{"formula": "AcHBrI", "sg": "R3m", "case": "Br-site S (S_Br), 1/7 substitution", "xc": "MS-B86bl", "net spin moment of the cell [μB]": 0.999, "largest spin moment on one atom [μB]": 0.421}
{"formula": "CaSn₃GeO₉", "sg": "C2", "xc": "DFT (r2SCAN)", "volume [Å³ per atom]": 14.4}
{"formula": "HfScZr₆Sb₄P₄", "sg": "Cm", "xc": "PET-OMAD-S (machine-learned potential)", "bulk modulus [GPa]": 113}
{"formula": "BeZnGe₂As₄", "sg": "I4̄", "xc": "PET-MAD-S 1.6+D3(BJ) (machine-learned potential)", "volume [Å³ per atom]": 20.9}
{"formula": "AuAlS₂ (110) surface", "sg": "P2/c", "case": "slab thickness = 12.6 Å", "xc": "r2SCAN+D4", "electron affinity [eV]": 4.92}
{"formula": "YAuCuSi2", "case": "(100) film, about 10 Å thick, with Cd for the outermost Au", "xc": "hybrid DFT (HSE06)", "density of states within about 0.2 eV of the Fermi level [states/eV per atom]": 0.378}
{"formula": "C-type lutetium pyrosilicate", "xc": "DFT (PBEsol)", "energy of formation [eV per atom]": -3.30}
{"formula": "InGa2AlAs4", "sg": "Pmm2", "case": "neutral Ga vacancy (site 1 of 2), 32-atom cell", "xc": "DFT-LDA", "calculated gap between filled and empty levels [eV]": 0.000}
{"formula": "BaAu₁₁Zn", "sg": "C2/m", "xc": "r2SCAN+SOC", "density of states within about 0.4 eV of the Fermi level [states/eV per atom]": 0.276}
{"formula": "Ca3Ir2B", "sg": "C2/c", "xc": "MVS", "density of states within about 0.4 eV of the Fermi level [states/eV per atom]": 0.441}
{"formula": "SmCu₂Sn₂", "sg": "P4/nmm", "xc": "mTASK", "density of states within about 0.2 eV of the Fermi level [states/eV per atom]": 1.266, "spin polarisation near the Fermi level [%]": 67.06, "largest spin moment on one atom [μB]": 5.505}
{"formula": "Y₅Ni₂Te", "sg": "Fmmm", "case": "Te-site I (I_Te), 1/4 substitution", "xc": "DFT-LDA", "density of states within about 0.4 eV of the Fermi level [states/eV per atom]": 1.045}
{"formula": "CsAgS₃ (010) surface", "sg": "C2/c", "case": "slab thickness = 12.9 Å", "xc": "r2SCAN+D3(BJ)", "surface energy [J/m²]": 0.32}
{"formula": "Hf3Ta2NbC6", "sg": "P-3m1", "case": "Pb substituting for Hf (site 2 of 2), 1 in 9", "xc": "r2SCAN+SOC", "density of states within about 0.4 eV of the Fermi level [states/eV per atom]": 0.278}
{"formula": "Co₁₃Ga₃", "sg": "Amm2", "xc": "EV93", "density of states within about 0.4 eV of the Fermi level [states/eV per atom]": 1.051, "spin polarisation near the Fermi level [%]": -65.45, "largest spin moment on one atom [μB]": 1.710}
{"formula": "Ga₂AlB₂As₅ (112̄0) surface", "sg": "R3m", "case": "slab thickness = 7.5 Å", "xc": "DFT (PBEsol)", "electron affinity [eV]": 4.34}
{"formula": "HfZr₂TiS₈", "sg": "Cm", "xc": "HSE06+D3(BJ)", "calculated widest gap near the Fermi level [eV]": 1.276, "calculated gap between filled and empty levels [eV]": 1.276}
{"formula": "Sb2CrS6", "sg": "C2/m", "case": "sheet, 1 layer", "xc": "rVV10", "density of states within about 0.2 eV of the Fermi level [states/eV per atom]": 0.346, "spin polarisation near the Fermi level [%]": -53.41, "largest spin moment on one atom [μB]": 2.417}
{"formula": "calcium metaniobate", "sg": "C2/m", "xc": "DFT (PBEsol)", "remark": "doubtful", "hole mass (harmonic mean over directions) [m_e]": 1.392}
{"formula": "SrZn₃Ga₉", "sg": "P1̄", "case": "neutral Ga vacancy defect (v_Ga) (12-fold site), relative to the pure elements, supercell of 26 atoms", "xc": "DFT (r2SCAN)", "remark": "doubtful: a label or description may not fit the structure that was computed", "defect formation energy [eV]": 0.04}
{"formula": "rhodium monoarsenide", "case": "thin film exposing the (100) face, approximately 11 Å thick, with P on the outermost As sites", "xc": "DFT-LDA", "calculated band gap [eV]": 0.00}
{"formula": "SnSiGe₂ (010) surface", "sg": "Pmc2₁", "case": "H-passivated thin film, t = 7.1 Å", "xc": "vdW-DF2", "remark": "doubtful: it includes the strain energy of another functional's geometry", "surface energy relative to the bulk and H2 molecules [J/m²]": 0.351}
{"formula": "zircon (ZrSiO₄)", "case": "Zr-site W (W_Zr), 1/8 substitution", "xc": "DFT (r2SCAN)", "lattice constant a [Å]": 6.607, "lattice constant c [Å]": 5.988, "mean distance from the doped site to its 8 nearest neighbours [Å]": 2.179, "change in volume per atom [%]": -0.524}
{"formula": "InBiS₂", "sg": "Cm", "xc": "GW (G₀W₀@HSE06)", "calculated band gap [eV]": 1.04}